DFT results

Bi₂S₂Se (R-3m) by LDA (VWN) => harmonic average of the effective mass of holes over crystal directions 0.399 mₑ
In₃Al₂P₃Sb₂ (Imm2), under uniaxial strain of +1% in the [100] direction, other dimensions fixed by DFT-r2SCAN => harmonic average of the effective mass of holes over crystal directions 0.194 mₑ, strain energy E_s 0.947 meV/atom, axial stress under uniaxial loading (tensile positive) 1.128 GPa
monoclinic WO3 (P21/c), +3% shear strain between [010] and [001] by DFT-r2SCAN => harmonic average of the effective mass of holes over crystal directions 1.727 mₑ, strain energy E_s 2.323 meV/atom, shear stress component 1.047 GPa
CAtN (R3m) by rVV10 (remark: doubtful) => harmonic average of the effective mass of holes over crystal directions 1.196 mₑ
Sr₃Sc₄O₉ (R3) by DFT-r2SCAN (remark: doubtful) => harmonic average of the effective mass of holes over crystal directions 1.389 mₑ
Pb₃In₂O₅Se (P4/mmm), using the Ba₃In₂O₅Se cell parameters by EV93 => harmonic average of the effective mass of holes over crystal directions 0.524 mₑ
InGa₄N₅ (Cm), at a pressure of 6 GPa by DFT-PBEsol => harmonic average of the effective mass of holes over crystal directions 0.337 mₑ
Ag₂HfS₂Se (C2/m), uniaxial [010] strain of -2% by DFT-PBEsol (remark: doubtful) => harmonic average of the effective mass of holes over crystal directions 0.515 mₑ